DFT results

With PBEsol, we obtain for the band of the Si-O stretch of OH bonded to Si (the 3rd highest in wavenumber of 3 such; one mode per cell) at the reacting site after the step O-H* + Si(nPr)(OMe)3 → O-Si(OMe)3* + C3H8 on hydroxylated (101) face of α-cristobalite SiO2 with 4.9 OH nm⁻² present as single silanols (1.6 nm² cell) (remark: such values missed their lab check in r2SCAN+rVV10; the product may have lower forms) a harmonic wavenumber of 893 cm^-1.

Calculations on the band of the rock of CH3 bonded to C (mixed with the twist of CH2 bonded to C and Zn; wag of CH2 bonded to C and Zn; the lower in wavenumber of 2 such; 2 modes per cell) at the reacting site after the step O-SiMe3* + ZnEt2 → O-ZnEt* + SiMe3Et (earlier: SiMe3(NMe2) binds at O-H and loses NMe2 as HNMe2) on hydroxylated α-Al2O3(0001), with 15.3 bridging OH per nm² (1.4 nm² cell) with r²SCAN+rVV10 (remark: such values missed their lab check in r2SCAN+rVV10; the product may have lower forms) yield an ω_harm (intensity-weighted mean) of 940 cm^-1 and a harmonic band position after H → D exchange of 685 cm^-1.

Calculations on the band of the symmetric Mo-C stretch of C bonded to three Mo, O and W (mixed with the skeletal bend at C bonded to three Mo, O and W; the higher in wavenumber of 2 such; one mode per cell) at the reacting site after the step W(CO)6 → W(CO)5* + CO* on bare Mo(110) (1.1 nm² cell) with r²SCAN+rVV10 (remark: such values missed their lab check in r2SCAN+rVV10; the product may have lower forms) yield a harmonic wavenumber of 547 cm^-1.

Calculations on the band of the C-C stretch of CH3 bonded to C (mixed with the twist of SiH2 bonded to N and O; Si-N stretch of NH bonded to C and Si; the 3rd highest in wavenumber of 4 such; one mode per cell) at the reacting site before the step O-SiH2(NHtBu)* + H2O → O-SiH2(OH)* + tBuNH2 (earlier: SiH2(NHtBu)2 binds at O-H and loses NHtBu as tBuNH2) on amorphous InGaZnO4 with 6.9 OH per nm² (1.2 nm² cell) with rev-vdW-DF2 (remark: such values missed their lab check in r2SCAN+rVV10; one small patch, and a learned potential made the glass) yield a harmonic wavenumber of 806 cm^-1.